DFT results

orthorhombic TaWMoN3 [No. 31], neutral N vacancy (next to 2 Mo, 3 Ta and 1 W), 24-atom host supercell, chemical potentials taken from the elemental phases; MACE-MPA-0 (machine-learned potential); E_form: 2.2 eV
Be3Ni [I4/mmm], neutral Ni vacancy, 36-atom cell, Be-rich; PET-OMat-S (machine-learned potential); E_form: 1.4 eV
cubic ordered BeSe0.75S0.25 [No. 215], neutral O interstitial, 64-atom host supercell, chemical potentials taken from the elemental phases; LDA (remark: doubtful: it includes the strain energy of another functional's geometry); E_form: -1.1 eV
tetragonal Pb2HfTiO6 [No. 99], neutral Ti vacancy, 40-atom host supercell, chemical potentials taken from the elemental phases; r2SCAN+rVV10 (remark: doubtful: it includes the strain energy of another functional's geometry); E_form: 13.4 eV
hexagonal ScAu3 [No. 194], neutral Au vacancy, 24-site supercell, μ_Au at the Au-rich limit; MACE-MPA-0 (machine-learned potential); E_form: 1.0 eV
InGaNSb [R3m], neutral Ga-on-In antisite, 28-atom cell, from the pure elements; PBE (remark: doubtful: it includes the strain energy of another functional's geometry); E_form: -0.1 eV
monoclinic W3MoGeSi7 [No. 8], neutral antisite Mo on the W sublattice (site 1 of 3), 36-atom host supercell, chemical potentials taken from the elemental phases; PBEsol; E_form: -0.5 eV
orthorhombic iron(III) oxyfluoride [No. 31], neutral F vacancy, 24-atom host supercell, chemical potentials taken from the elemental phases; PBEsol; E_form: 3.8 eV
HfZrS3Se [P3m1], neutral Hf vacancy (next to 6 S), 36-atom cell, from the pure elements; PET-OMAD-S+D3(BJ) (machine-learned potential); E_form: 7.4 eV
hafnium indium carbide MAX phase, neutral In vacancy, 32-atom host supercell, chemical potentials taken from the elemental phases; r2SCAN; E_form: 3.1 eV
tetragonal ordered Sn0.2Si0.3Ge0.5 [No. 119], neutral Sn vacancy, 30-atom host supercell, chemical potentials taken from the elemental phases; PBEsol; E_form: 2.1 eV
orthorhombic Na2PtO2 [No. 71], neutral Na vacancy, -1.2% biaxial (001) strain, 35-atom supercell, elemental reference states; MACE-MPA-0 (machine-learned potential); E_form: 1.4 eV
rutile tin(IV) oxide [No. 136], neutral O vacancy, 24-site supercell, μ_O at the O-rich limit; LDA; E_form: 4.4 eV
monoclinic ordered Ga0.25Al0.75As [No. 6], neutral As vacancy (site 7 of 8), 32-atom host supercell, chemical potentials taken from the elemental phases; PBE; E_form: 3.8 eV
monoclinic ordered GaSe0.25S0.75 [No. 6], neutral Ga vacancy (site 4 of 4), 32-atom host supercell, chemical potentials taken from the elemental phases; PBE+D4 (remark: doubtful: it includes the strain energy of another functional's geometry); E_form: 2.9 eV
chalcopyrite BeSiAs2, neutral Si vacancy, 32-atom host supercell, chemical potentials taken from the elemental phases; PBEsol (remark: doubtful: the cell, or its vacuum, may be too small for this result); E_form: 2.6 eV
tetragonal HfZr2TiO8 [No. 82], neutral Zr self-interstitial, 24-atom host supercell, chemical potentials taken from the elemental phases; AM05 (remark: doubtful: it includes the strain energy of another functional's geometry); E_form: 1.9 eV
Bi3Sb3Se4Te5, neutral antisite Se on the Te sublattice (site 5 of 5) in a sheet, 30-atom host supercell, chemical potentials taken from the elemental phases; MACE-MPA-0 (machine-learned potential); E_form: -0.2 eV
TiIrO4 [I-4m2], neutral Ti vacancy, 30-atom cell, from the pure elements; PET-OMat-S (machine-learned potential); E_form: 8.2 eV
cuprostibite (dicopper antimonide), neutral antisite Cu on the Sb sublattice, 24-site supercell, μ_Sb at the Sb-rich limit; PBE; E_form: 0.9 eV
KLiTe [P4/nmm], neutral Te interstitial, under +1.5% of biaxial strain in the (001) plane, 24-atom cell, from the pure elements; PBEsol; E_form: 1.5 eV
Sn2CGe [R3m], neutral Sn-on-Ge antisite, 28-atom cell, from the pure elements; PBEsol; E_form: 0.7 eV
W2MoSi6 [C222], neutral Si-on-W antisite, 36-atom cell, from the pure elements; MS2 (remark: doubtful: it includes the strain energy of another functional's geometry); E_form: 4.7 eV
monoclinic Ga2Al3As4Sb [No. 8], neutral As vacancy (site 1 of 4), 30-atom host supercell, chemical potentials taken from the elemental phases; PBEsol (remark: doubtful: it includes the strain energy of another functional's geometry); E_form: 3.2 eV
rhombohedral Zn2GaAl3O8 [No. 166], neutral Zn vacancy, 28-atom host supercell, chemical potentials taken from the elemental phases; MACE-MPA-0 (machine-learned potential); E_form: 6.1 eV
MgCu4Sn [F-43m], neutral Sn-on-Cu antisite, 24-atom cell, from the pure elements; PBEsol; E_form: 1.4 eV
tetragonal Y3Si2F [No. 115], neutral Y vacancy (16-fold site), 24-atom host supercell, chemical potentials taken from the elemental phases; SevenNet-0 (machine-learned potential); E_form: 2.5 eV
KNbO3 [Pm], neutral H interstitial, 30-atom cell, from the pure elements; MACE-MPA-0 (machine-learned potential); E_form: 0.1 eV
MAX-phase Ti2AlN, neutral antisite Al on the Ti sublattice, 32-atom host supercell, chemical potentials taken from the elemental phases; PBEsol; E_form: 2.0 eV
trigonal GeBi3SbSe7 [No. 156], neutral antisite Sb on the Se sublattice (site 5 of 7), 36-atom host supercell, chemical potentials taken from the elemental phases; LDA (remark: doubtful: it includes the strain energy of another functional's geometry); E_form: 1.6 eV
monoclinic Zr4CN3 [No. 12], neutral Zr vacancy (next to 2 C and 4 N), 32-atom host supercell, chemical potentials taken from the elemental phases; PBEsol; E_form: 6.2 eV
trigonal In4GaAlN6 [No. 156], neutral Ga self-interstitial, 36-atom host supercell, chemical potentials taken from the elemental phases; PBE+D3(BJ) (remark: doubtful: it includes the strain energy of another functional's geometry); E_form: 3.6 eV